Simulation summary

a-Zr₂₄.₃Si₉O₆₆.₇ by r2SCAN+rVV10 (remark: a learned potential made the glass; this method failed its lab check; its conductivities tend to be low) -> Allen-Feldman thermal conductivity (600 K) 1.08 W/(m K)
a-Al₂₁.₉Lu₁₂.₉Ti₄.₃O₆₀.₉ by r2SCAN+rVV10 (remark: a learned potential made the glass; this method failed its lab check; its conductivities tend to be low) -> Allen-Feldman thermal conductivity (600 K) 1.08 W/(m K)
a-Sn₁₂.₇Al₁₂In₇.₅Ga₅.₂O₆₂.₅ by r2SCAN+rVV10 (remark: a learned potential made the glass; this method failed its lab check; its conductivities tend to be low) -> Allen-Feldman thermal conductivity (100 K) 0.420 W/(m K), Allen-Feldman thermal conductivity (150 K) 0.581 W/(m K), Allen-Feldman thermal conductivity (200 K) 0.698 W/(m K), Allen-Feldman thermal conductivity (250 K) 0.783 W/(m K), Allen-Feldman thermal conductivity (400 K) 0.920 W/(m K), Allen-Feldman thermal conductivity (500 K) 0.963 W/(m K)
a-C:H (95 at.% C and 5 at.% H, mass density 3.254 g cm⁻³) by r2SCAN+rVV10 (remark: a learned potential made the glass; the glass is under strong stress; this method failed its lab check; its conductivities tend to be low) -> Allen-Feldman thermal conductivity (100 K) 0.457 W/(m K), Allen-Feldman thermal conductivity (150 K) 0.935 W/(m K), Allen-Feldman thermal conductivity (200 K) 1.45 W/(m K), Allen-Feldman thermal conductivity (250 K) 1.95 W/(m K), Allen-Feldman thermal conductivity (400 K) 3.08 W/(m K), Allen-Feldman thermal conductivity (500 K) 3.55 W/(m K)
a-Si₂₃Ca₁₈.₁O₄₈.₃N₁₀.₆ by r2SCAN+rVV10 (remark: a learned potential made the glass; this method failed its lab check; its conductivities tend to be low) -> Allen-Feldman thermal conductivity (100 K) 0.463 W/(m K), Allen-Feldman thermal conductivity (150 K) 0.631 W/(m K), Allen-Feldman thermal conductivity (200 K) 0.739 W/(m K), Allen-Feldman thermal conductivity (250 K) 0.812 W/(m K), Allen-Feldman thermal conductivity (400 K) 0.936 W/(m K), Allen-Feldman thermal conductivity (500 K) 0.978 W/(m K)
amorphous indium-germanium-tellurium (12 at.% In, 17 at.% Ge and 71 at.% Te) by r2SCAN+rVV10 (remark: a learned potential made the glass; this method failed its lab check; its conductivities tend to be low) -> Allen-Feldman thermal conductivity (100 K) 0.125 W/(m K), Allen-Feldman thermal conductivity (150 K) 0.129 W/(m K), Allen-Feldman thermal conductivity (200 K) 0.131 W/(m K), Allen-Feldman thermal conductivity (250 K) 0.132 W/(m K), Allen-Feldman thermal conductivity (400 K) 0.133 W/(m K), Allen-Feldman thermal conductivity (500 K) 0.133 W/(m K)
a-SiC:H (76 at.% Si, 6 at.% C and 18 at.% H, mass density 2.363 g cm⁻³) by r2SCAN+rVV10 (remark: a learned potential made the glass; the alloy has partly unmixed; this method failed its lab check; its conductivities tend to be low) -> Allen-Feldman thermal conductivity (100 K) 0.389 W/(m K), Allen-Feldman thermal conductivity (150 K) 0.507 W/(m K), Allen-Feldman thermal conductivity (200 K) 0.577 W/(m K), Allen-Feldman thermal conductivity (250 K) 0.619 W/(m K), Allen-Feldman thermal conductivity (400 K) 0.676 W/(m K), Allen-Feldman thermal conductivity (500 K) 0.691 W/(m K)
amorphous Si39Y36Al25 oxynitride with 20% N by r2SCAN+rVV10 (remark: a learned potential made the glass; this method failed its lab check; its conductivities tend to be low) -> Allen-Feldman thermal conductivity (100 K) 0.419 W/(m K), Allen-Feldman thermal conductivity (150 K) 0.593 W/(m K), Allen-Feldman thermal conductivity (200 K) 0.716 W/(m K), Allen-Feldman thermal conductivity (250 K) 0.805 W/(m K), Allen-Feldman thermal conductivity (400 K) 0.953 W/(m K), Allen-Feldman thermal conductivity (500 K) 1.00 W/(m K)
amorphous Si18Se39S28Te15 by r2SCAN+rVV10 (remark: a learned potential made the glass; this method failed its lab check; its conductivities tend to be low) -> Allen-Feldman thermal conductivity (100 K) 0.121 W/(m K), Allen-Feldman thermal conductivity (150 K) 0.128 W/(m K), Allen-Feldman thermal conductivity (200 K) 0.132 W/(m K), Allen-Feldman thermal conductivity (250 K) 0.134 W/(m K), Allen-Feldman thermal conductivity (400 K) 0.137 W/(m K), Allen-Feldman thermal conductivity (500 K) 0.138 W/(m K)
amorphous In6Se94 by r2SCAN+rVV10 (remark: a learned potential made the glass; this method failed its lab check; its conductivities tend to be low) -> Allen-Feldman thermal conductivity (600 K) 0.134 W/(m K)
a-SiN:H (79 at.% Si, 11 at.% N and 10 at.% H, mass density 2.283 g cm⁻³) by r2SCAN+rVV10 (remark: a learned potential made the glass; this method failed its lab check; its conductivities tend to be low) -> Allen-Feldman thermal conductivity (600 K) 0.764 W/(m K)
a-Ti₃₀.₃Si₃O₆₆.₇ by r2SCAN+rVV10 (remark: a learned potential made the glass; this method failed its lab check; its conductivities tend to be low) -> Allen-Feldman thermal conductivity (100 K) 0.505 W/(m K), Allen-Feldman thermal conductivity (150 K) 0.747 W/(m K), Allen-Feldman thermal conductivity (200 K) 0.924 W/(m K), Allen-Feldman thermal conductivity (250 K) 1.05 W/(m K), Allen-Feldman thermal conductivity (400 K) 1.26 W/(m K), Allen-Feldman thermal conductivity (500 K) 1.33 W/(m K)
amorphous silicon-antimony-tellurium-selenium (19 at.% Si, 43 at.% Sb, 10 at.% Te and 28 at.% Se) by r2SCAN+rVV10 (remark: a learned potential made the glass; this method failed its lab check; its conductivities tend to be low) -> Allen-Feldman thermal conductivity (600 K) 0.136 W/(m K)
a-La₂₇.₇Hf₁₀.₂O₆₂ by r2SCAN+rVV10 (remark: a learned potential made the glass; this method failed its lab check; its conductivities tend to be low) -> Allen-Feldman thermal conductivity (600 K) 0.812 W/(m K)
a-Zr₁₆.₉Al₁₀.₉Hf₇.₄O₆₄.₉ by r2SCAN+rVV10 (remark: a learned potential made the glass; this method failed its lab check; its conductivities tend to be low) -> Allen-Feldman thermal conductivity (600 K) 1.13 W/(m K)
a-SiCN:H (22 at.% Si, 46 at.% C, 14 at.% N and 18 at.% H, mass density 2.382 g cm⁻³) by r2SCAN+rVV10 (remark: a learned potential made the glass; this method failed its lab check; its conductivities tend to be low) -> Allen-Feldman thermal conductivity (600 K) 1.31 W/(m K)
amorphous Ge30P10Te43Se17 by r2SCAN+rVV10 (remark: a learned potential made the glass; this method failed its lab check; its conductivities tend to be low) -> Allen-Feldman thermal conductivity (600 K) 0.138 W/(m K)
a-Si₂₇.₅Mg₈.₇O₆₃.₈ by r2SCAN+rVV10 (remark: a learned potential made the glass; this method failed its lab check; its conductivities tend to be low) -> Allen-Feldman thermal conductivity (600 K) 1.13 W/(m K)
amorphous Si92B8 oxide by r2SCAN+rVV10 (remark: a learned potential made the glass; the cells have voids; this method failed its lab check; its conductivities tend to be low) -> Allen-Feldman thermal conductivity (100 K) 0.465 W/(m K), Allen-Feldman thermal conductivity (150 K) 0.644 W/(m K), Allen-Feldman thermal conductivity (200 K) 0.769 W/(m K), Allen-Feldman thermal conductivity (250 K) 0.859 W/(m K), Allen-Feldman thermal conductivity (400 K) 1.02 W/(m K), Allen-Feldman thermal conductivity (500 K) 1.08 W/(m K)
amorphous Bi58Pb42 oxide by r2SCAN+rVV10 (remark: a learned potential made the glass; this method failed its lab check; its conductivities tend to be low) -> Allen-Feldman thermal conductivity (600 K) 0.412 W/(m K)
a-SiC₀.₁₅₉N₀.₄₂₉ (mass density 2.537 g cm⁻³) by r2SCAN+rVV10 (remark: a learned potential made the glass; this method failed its lab check; its conductivities tend to be low) -> Allen-Feldman thermal conductivity (600 K) 0.981 W/(m K)
amorphous germanium-selenium-sulfur (16 at.% Ge, 75 at.% Se and 9 at.% S) by r2SCAN+rVV10 (remark: a learned potential made the glass; this method failed its lab check; its conductivities tend to be low) -> Allen-Feldman thermal conductivity (100 K) 0.116 W/(m K), Allen-Feldman thermal conductivity (150 K) 0.122 W/(m K), Allen-Feldman thermal conductivity (200 K) 0.125 W/(m K), Allen-Feldman thermal conductivity (250 K) 0.126 W/(m K), Allen-Feldman thermal conductivity (400 K) 0.128 W/(m K), Allen-Feldman thermal conductivity (500 K) 0.128 W/(m K)
a-Si₂₂.₁La₁₃.₅O₆₄.₄ by r2SCAN+rVV10 (remark: a learned potential made the glass; this method failed its lab check; its conductivities tend to be low) -> Allen-Feldman thermal conductivity (100 K) 0.346 W/(m K), Allen-Feldman thermal conductivity (150 K) 0.456 W/(m K), Allen-Feldman thermal conductivity (200 K) 0.532 W/(m K), Allen-Feldman thermal conductivity (250 K) 0.586 W/(m K), Allen-Feldman thermal conductivity (400 K) 0.682 W/(m K), Allen-Feldman thermal conductivity (500 K) 0.716 W/(m K)
amorphous Hf46La39Ta15 oxide by r2SCAN+rVV10 (remark: a learned potential made the glass; this method failed its lab check; its conductivities tend to be low) -> Allen-Feldman thermal conductivity (600 K) 0.852 W/(m K)
a-La₁₅.₉Ga₁₃.₇Nb₇.₄O₆₃ by r2SCAN+rVV10 (remark: a learned potential made the glass; this method failed its lab check; its conductivities tend to be low) -> Allen-Feldman thermal conductivity (100 K) 0.399 W/(m K), Allen-Feldman thermal conductivity (150 K) 0.523 W/(m K), Allen-Feldman thermal conductivity (200 K) 0.608 W/(m K), Allen-Feldman thermal conductivity (250 K) 0.667 W/(m K), Allen-Feldman thermal conductivity (400 K) 0.760 W/(m K), Allen-Feldman thermal conductivity (500 K) 0.788 W/(m K)
amorphous C35H34Si31 at 1.958 g/cm³ by r2SCAN+rVV10 (remark: a learned potential made the glass; this method failed its lab check; its conductivities tend to be low) -> Allen-Feldman thermal conductivity (100 K) 0.323 W/(m K), Allen-Feldman thermal conductivity (150 K) 0.479 W/(m K), Allen-Feldman thermal conductivity (200 K) 0.593 W/(m K), Allen-Feldman thermal conductivity (250 K) 0.676 W/(m K), Allen-Feldman thermal conductivity (400 K) 0.816 W/(m K), Allen-Feldman thermal conductivity (500 K) 0.863 W/(m K)
a-Si₂₄Mg₁₄.₁O₆₂ by r2SCAN+rVV10 (remark: a learned potential made the glass; this method failed its lab check; its conductivities tend to be low) -> Allen-Feldman thermal conductivity (600 K) 1.18 W/(m K)
amorphous Ge35Te35Se30 by r2SCAN+rVV10 (remark: a learned potential made the glass; this method failed its lab check; its conductivities tend to be low) -> Allen-Feldman thermal conductivity (600 K) 0.140 W/(m K)
amorphous Zr57Mg29La14 oxynitride with 50% N by r2SCAN+rVV10 (remark: a learned potential made the glass; this method failed its lab check; its conductivities tend to be low) -> Allen-Feldman thermal conductivity (600 K) 1.04 W/(m K)
a-Mg₁₆.₁Al₁₅.₃Hf₉.₉O₅₈.₈ by r2SCAN+rVV10 (remark: a learned potential made the glass; this method failed its lab check; its conductivities tend to be low) -> Allen-Feldman thermal conductivity (600 K) 1.27 W/(m K)
a-Pb₉.₈O₆₂.₉Bi₂.₈Si₂₄.₅ by r2SCAN+rVV10 (remark: a learned potential made the glass; this method failed its lab check; its conductivities tend to be low) -> Allen-Feldman thermal conductivity (600 K) 0.626 W/(m K)
a-In₁₆.₁Ga₁₄Zn₁₂.₃O₅₇.₅ by r2SCAN+rVV10 (remark: a learned potential made the glass; this method failed its lab check; its conductivities tend to be low) -> Allen-Feldman thermal conductivity (100 K) 0.461 W/(m K), Allen-Feldman thermal conductivity (150 K) 0.601 W/(m K), Allen-Feldman thermal conductivity (200 K) 0.694 W/(m K), Allen-Feldman thermal conductivity (250 K) 0.757 W/(m K), Allen-Feldman thermal conductivity (400 K) 0.853 W/(m K), Allen-Feldman thermal conductivity (500 K) 0.882 W/(m K)